DFT-r2SCAN predicts that SrY2SnO6 in #155 (remark: doubtful) has a harmonic mean of the directional hole effective masses of 2.541 m0.
SCAN predicts that Hf3SSe5 in #146 has a harmonic mean of the directional hole effective masses of 0.341 m0.
optB88-vdW gives BaSrTi2O6 in #225 (+2.25% shear strain between [001] and [110]) a harmonic mean of the directional hole effective masses of 1.148 m0, an E_strain of 2.455 meV/atom and a shearing stress of 2.765 GPa.
DFT-PBEsol gives ordered Sn0.5Si0.5O2 in #3 (remark: doubtful) a harmonic mean of the directional hole effective masses of 5.665 m0.
r²SCAN+D3(BJ) predicts that Hf2TiS6 in C2/m (+2% biaxial strain in the (001) plane) has a harmonic mean of the directional hole effective masses of 0.754 m0 and an average in-plane normal stress (+ tensile, − compressive) of 3.387 GPa.
DFT-PBE predicts that a sheet of Sb2STe2 (-2.4% biaxial strain in its plane) has a harmonic mean of the directional hole effective masses of 0.737 m0, an E_strain of 5.323 meV/atom and an average in-plane stress (tensile positive) of -1.176 N/m.
DFT-PBEsol predicts that Bi2CoAlO6 in #146 has a harmonic mean of the directional hole effective masses of 1.796 m0.
DFT (LDA) gives Pb2ZrTiO6 in #123 a harmonic mean of the directional hole effective masses of 0.431 m0.
GLLB-SC predicts that Ga6P5As in #115 (+1% uniaxial strain along [100], other dimensions held) has a harmonic mean of the directional hole effective masses of 0.223 m0.
DFT-PBE gives CaCl2 in #166 (remark: doubtful) a harmonic mean of the directional hole effective masses of 1.160 m0.
DFT-PBEsol gives In2Al3NP4 in #8 (+1% biaxial strain in the (010) plane) a harmonic mean of the directional hole effective masses of 0.418 m0, an E_strain of 2.159 meV/atom and an average in-plane normal stress (+ tensile, − compressive) of 1.789 GPa.
DFT-PBEsol gives MgHg2S3 in P3m1 (remark: doubtful: the gap is so narrow that the bands may be inverted) a harmonic mean of the directional hole effective masses of 0.105 m0.
GLLB-SC gives Pb6SeTe5 in #12 (-1.2% biaxial strain in the (100) plane) a harmonic mean of the directional hole effective masses of 0.145 m0.
DFT-PBEsol gives a sheet of Mo2S3Se a harmonic mean of the directional hole effective masses of 0.601 m0.
DFT-PBE gives SrCaMg4Bi4 in #10 a harmonic mean of the directional hole effective masses of 0.106 m0.
When CdIn2S4 (Fd-3m) is measured, the hole mass is 0.3 m_e. DFT (LDA) predicts that CdIn2S4 in #227 has a harmonic mean of the directional hole effective masses of 0.919 m0.
PBEsol+D3 predicts that InGa5As6 in #146 (on the lattice of InGa5P6) has a harmonic mean of the directional hole effective masses of 0.165 m0.
DFT-PBEsol predicts that CdInAlO4 in #160 (+2% uniaxial strain along [11-20], other dimensions held) (remark: doubtful: the differences between the cells may be largely numerical noise or rounding) has a harmonic mean of the directional hole effective masses of 2.666 m0.
DFT (LDA) gives orthorhombic SiS2 (at 2 GPa) a harmonic mean of the directional hole effective masses of 1.134 m0.
DFT-PBE gives K2CuSb in #63 (-2% biaxial strain in the (001) plane) a harmonic mean of the directional hole effective masses of 1.262 m0, an E_strain of 2.905 meV/atom and an average in-plane normal stress (+ tensile, − compressive) of -0.681 GPa.
DFT-r2SCAN predicts that BiGaO3 in C2/m has a harmonic mean of the directional hole effective masses of 1.791 m0.
GFN1-xTB (tight binding) predicts that HfSi2N4 in #160 (-1% biaxial strain in the (11-20) plane) (remark: doubtful) has a harmonic mean of the directional hole effective masses of 1.976 m0.
LDA (VWN) predicts that Pb2SSe in P4/nmm (remark: doubtful: the gap is so narrow that the bands may be inverted) has a harmonic mean of the directional hole effective masses of 0.114 m0.
PBEsol+D3(BJ) predicts that β-Si3N4 (-1% uniaxial strain along [1-100]) has a harmonic mean of the directional hole effective masses of 0.991 m0, an E_strain of 1.043 meV/atom and a tension-positive uniaxial stress of -3.059 GPa.
vdW-DF-cx gives La2PbHfO6 in #148 (at 8 GPa) a harmonic mean of the directional hole effective masses of 0.839 m0.
LAK gives Sn2ZnO3 in #12 a harmonic mean of the directional hole effective masses of 1.051 m0.
DFT-PBEsol gives ordered Ga0.75Al0.25N in #156 (-0.5% biaxial strain in the (0001) plane) a harmonic mean of the directional hole effective masses of 0.536 m0.
DFT (LDA) gives a freestanding sheet of ordered Zn0.5Hg0.5Br2 (+3.6% biaxial strain in its plane) a harmonic mean of the directional hole effective masses of 0.931 m0.
DFT-PBE predicts that InBO3 in #59 (remark: doubtful) has a harmonic mean of the directional hole effective masses of 4.471 m0.
DFT-PBEsol gives LiAlTe2 in #160 a harmonic mean of the directional hole effective masses of 0.462 m0.
PBE+D3(BJ) predicts that GaS in #186 (+2.25% shear strain between [1-100] and [11-20]) has a harmonic mean of the directional hole effective masses of 0.404 m0, an E_strain of 1.415 meV/atom and a shearing stress of 0.940 GPa.
PBE+D3(BJ) predicts that ordered MoS1.5Te0.5 in #156 has a harmonic mean of the directional hole effective masses of 0.915 m0.